Computed values

We ran r²SCAN on a neutral iron-site vacancy (V_Fe) in Al2FeSi in P6_3/mmc and found that its change in total cell magnetization due to one vacancy is 0.00 Bohr magnetons. We ran r2SCAN+rVV10 on a neutral silver-site vacancy (V_Ag) in Ag2S3 in Fdd2 and found that its change in total cell magnetization due to one vacancy is 0.00 Bohr magnetons. We ran r2SCAN+rVV10 on a neutral Te vacancy in Sr12Ca4BiAs3Te10 in R-3m and found that its change in total cell magnetization due to one vacancy is 0.00 Bohr magnetons. We ran r²SCAN on a neutral scandium-site vacancy (V_Sc) in Sc3Y4S8 in I4/mmm and found that its change in total cell magnetization due to one vacancy is 0.00 Bohr magnetons. When a neutral oxygen-site vacancy (V_O) in Mo2IrO6 in P4_2/mnm is calculated with r²SCAN, the change in total cell magnetization due to one vacancy is 0.00 Bohr magnetons. We ran r²SCAN on a neutral sulfur-site vacancy (V_S) in HgBa3Na2As2S2 in P-3m1 and found that its change in total cell magnetization due to one vacancy is 0.87 Bohr magnetons. We ran r²SCAN on a neutral aluminum-site vacancy (V_Al) in AlSc2N in C2/c and found that its change in total cell magnetization due to one vacancy is 0.85 Bohr magnetons. We ran r2SCAN+rVV10 on a neutral bismuth-site vacancy (V_Bi) in Bi2Te3 in P-3m1 and found that its change in total cell magnetization due to one vacancy is 1.7 Bohr magnetons. When a neutral oxygen-site vacancy (V_O) in double perovskite NbAlSr2O6 is calculated with r²SCAN, the change in total cell magnetization due to one vacancy is 0.00 Bohr magnetons. When a neutral Sb vacancy in BaSb2Te4 in Pnma is calculated with r2SCAN+rVV10, the change in total cell magnetization due to one vacancy is 0.00 Bohr magnetons. We ran r²SCAN on a neutral nitrogen-site vacancy (V_N) in Pa3YN6 in Ia-3 and found that its change in total cell magnetization due to one vacancy is 0.50 Bohr magnetons. We ran r²SCAN on a neutral palladium-site vacancy (V_Pd) in Pt2PdBa in P6_3/mmc and found that its change in total cell magnetization due to one vacancy is 0.00 Bohr magnetons. When a neutral indium-site vacancy (V_In) in In3ZnAs3Se in R3m is calculated with r2SCAN+rVV10, the change in total cell magnetization due to one vacancy is 1 Bohr magnetons. When a neutral nitrogen-site vacancy (V_N) in Zr6C5N in C2/m is calculated with r²SCAN, the change in total cell magnetization due to one vacancy is 0.00 Bohr magnetons. When a neutral tellurium-site vacancy (V_Te) in CdAg2SiTe2Se2 in C2 is calculated with r2SCAN+rVV10, the change in total cell magnetization due to one vacancy is 0.00 Bohr magnetons. We ran r2SCAN+rVV10 on a neutral tellurium-site vacancy (V_Te) in Ca4GeTe2 in I-42d and found that its change in total cell magnetization due to one vacancy is 0.00 Bohr magnetons. When a neutral selenium-site vacancy (V_Se) in Pd2BaSe3 in P4_12_12 is calculated with r²SCAN, the change in total cell magnetization due to one vacancy is 0.00 Bohr magnetons. When a neutral oxygen-site vacancy (V_O) in Ir6Ba3RbO19 in R3 is calculated with r²SCAN, the change in total cell magnetization due to one vacancy is 0.37 Bohr magnetons. When a neutral oxygen-site vacancy (V_O) in NbCsTeO6 in Ima2 is calculated with HSE06, the change in total cell magnetization due to one vacancy is 0.00 Bohr magnetons. When a neutral tellurium-site vacancy (V_Te) in Td-WTe2 is calculated with r2SCAN+rVV10, the change in total cell magnetization due to one vacancy is 0.00 Bohr magnetons. When a neutral iron-site vacancy (V_Fe) in Al4NiFe3 in P4/mmm is calculated with r²SCAN, the change in total cell magnetization due to one vacancy is 2.31 Bohr magnetons. When a neutral Th vacancy in Cs2ThCl4F2 in C2/m is calculated with r2SCAN+rVV10, the change in total cell magnetization due to one vacancy is 0.00 Bohr magnetons. We ran HSE06 on a neutral oxygen-site vacancy (V_O) in Al5Lu3O12 in Ia-3d and found that its change in total cell magnetization due to one vacancy is 0.00 Bohr magnetons. We ran r²SCAN on a neutral manganese-site vacancy (V_Mn) in Fe6MnSi in Cmmm and found that its change in total cell magnetization due to one vacancy is 6.09 Bohr magnetons.